Computed values

Formula	Symmetry	System	Theory	Remark	Result
4H-SiC	P6_3mc	complex of a substitutional Ti impurity at the Si site and the N interstitial (Ti_Si–N_i), 4H polytype, charge 0, spin 1/2, on the quasi-cubic site of Si, about Cs symmetry, nucleus: Si with 4 C at 1.85 to 1.90 Å, 4.14 Å from the atom with the most spin, mean of 2 alike	HSE	-	site spin magnetisation (Voronoi-cell integration) 0.007 electrons; atomic s spin population ρ_s (PAW sphere) 0.001 electrons; local p-channel spin population (PAW-sphere projection) 0.004 electrons; N_d↑ − N_d↓ in the atom's PAW sphere 0.001 electrons
diamond cubic Si	Fd-3m	complex of a B substitutional and a Te substitutional (BSi–TeSi), charge 0, spin 1/2, about Cs symmetry, nucleus: Si with 4 Si at 2.35 to 2.36 Å, 5.78 Å from the atom with the most spin, mean of 4 alike	PBEsol on HSE06 geometries	the cell is far too small for this state; sensitive to the k-mesh	site spin magnetisation (Voronoi-cell integration) 0.005 electrons
ordered Hf0.5Zr0.5O2	Pc	complex of a substitutional Mg impurity at the Hf site and a substitutional Sr impurity at the Hf site (MgHf–SrHf), polar orthorhombic phase, Hf and Zr in alternate (001) planes, charge -1, spin 1/2, about C1 symmetry, nucleus: Sr with 7 O at 2.32 to 2.49 Å, part of the defect, 3.2 Å from the atom with the most spin	HSE	this charge is never the stable one	site spin magnetisation (Voronoi-cell integration) 0.010 electrons; atomic s spin population ρ_s (PAW sphere) 0.005 electrons; local p-channel spin population (PAW-sphere projection) 0.006 electrons; N_d↑ − N_d↓ in the atom's PAW sphere 0.004 electrons; f-electron spin density integrated over the atomic PAW sphere 0.001 electrons
β-Si3N4	P6_3/m	complex of a substitutional C impurity at the N site and a Si-on-N antisite (CN–SiN), charge -1, spin 1/2, on the N site with 3 Si at a mean 1.73 Å and the N site with 3 Si at a mean 1.73 Å, about C1 symmetry, nucleus: Si with 4 N at 1.69 to 1.73 Å, 2.99 Å from the atom with the most spin	DD-PBE0 on HSE06 geometries	this charge is never the stable one	site spin magnetisation (Voronoi-cell integration) 0.012 electrons
wurtzite AlN	P63mc	C on N's site next to Sc on Al's site, charge 0, spin 1/2, about C3v symmetry, nucleus: Sc with 3 N at 2.04 to 2.05 Å and 1 C at 2.12 Å, part of the defect, 2.12 Å from the atom with the most spin	PBEsol on HSE06 geometries	-	site spin magnetisation (Voronoi-cell integration) 0.133 electrons
diamond-cubic Ge	-	complex of a S substitutional and a Si substitutional (SGe–SiGe), at the measured lattice, charge +1, spin 1/2, about Cs symmetry, nucleus: Ge with 4 Ge at 2.44 to 2.45 Å, 6.09 Å from the atom with the most spin	PBEsol on HSE06 geometries	-	site spin magnetisation (Voronoi-cell integration) 0.019 electrons
ZrSiO4	I41/amd	F on O's site, charge 0, spin 1/2, about Cs symmetry, nucleus: Zr with 8 O at 2.12 to 2.31 Å, 3.63 Å from the atom with the most spin	r²SCAN on HSE06 geometries	this charge is never the stable one	site spin magnetisation (Voronoi-cell integration) 0.009 electrons
zinc-blende Si0.5Ge0.5	-	complex of the F interstitial and the O interstitial (F_i–O_i), an ordered alloy, charge 0, spin 1/2, about Cs symmetry, nucleus: Si with 4 Ge at 2.39 to 2.43 Å and 1 F at 2.70 Å, 6.13 Å from the atom with the most spin, mean of 2 alike	DD-PBE0 on HSE06 geometries	this charge is never the stable one; sensitive to the k-mesh	site spin magnetisation (Voronoi-cell integration) 0.021 electrons